Computed values

- Rb2Li2CeS4 (C2/m, no. 12): r2SCAN+rVV10 shifted to the HSE06 gap long-wavelength refractive index 2.15, electronic contribution to the dielectric constant 4.60, index of refraction n for 589 nm light 2.32, long-wavelength Δn 0.139, birefringence at a wavelength of 589 nm 0.223, threshold energy for direct absorption of 1 per micrometer 2.60 eV
- Ba2GaTiTe5 (Cmc2_1, no. 36): r2SCAN+rVV10 shifted to the HSE06 gap long-wavelength refractive index 2.93, electronic contribution to the dielectric constant 8.57, index of refraction n for 589 nm light 3.26, long-wavelength Δn 0.164, birefringence at a wavelength of 589 nm 0.264, threshold energy for direct absorption of 1 per micrometer 1.19 eV
- RbPbCl3 (R-3): r2SCAN shifted to the HSE06 gap + spin-orbit coupling long-wavelength refractive index 1.79, electronic contribution to the dielectric constant 3.21, index of refraction n for 589 nm light 1.85, long-wavelength Δn 0.020, birefringence at a wavelength of 589 nm 0.024, constringence 20
- C10H11Cl2N3Pd (P-1, no. 2): r2SCAN+rVV10 shifted to the HSE06 gap long-wavelength refractive index 1.80, electronic contribution to the dielectric constant 3.25, index of refraction n for 589 nm light 1.84, long-wavelength Δn 0.226, birefringence at a wavelength of 589 nm 0.250, constringence 26